Simulation summary

DFT-PBEsol predicts that BaPdAgGa in #160 has a Debye temperature derived from elastic moduli of 192.8 K.

vdW-DF2 predicts that Ru2GaP in #123 has a Debye temperature derived from elastic moduli of 319.3 K.

DFT-PBEsol gives Ti3Ga5 in #47 a Debye temperature derived from elastic moduli of 443.4 K.

DFT-HSE06 predicts that BaCa2Mg in #123 has a Debye temperature derived from elastic moduli of 184.2 K.

DFT-HSE06 predicts that Sc2ZnAl in #123 has a Debye temperature derived from elastic moduli of 453.3 K.

DFT-PBEsol gives YIr2Zn in #160 a Debye temperature derived from elastic moduli of 253.8 K.

DFT-PBEsol gives Ba4MgTe5 in #166 a Debye temperature derived from elastic moduli of 171.8 K.

DFT-r2SCAN gives In3Al2As5 in #119 a Debye temperature derived from elastic moduli of 295.4 K.

PET-OMAD-S (machine-learned potential) gives In3Ga2AlP6 in #21 a Debye temperature derived from elastic moduli of 333.8 K.

DFT-r2SCAN gives ZrTiHf2O8 in #71 a Debye temperature derived from elastic moduli of 561.4 K.

DFT-PBEsol predicts that MgCuCd2Se4 in #121 has a Debye temperature derived from elastic moduli of 168.8 K.

DFT-PBEsol predicts that BaRh2In in #166 has a Debye temperature derived from elastic moduli of 217.7 K.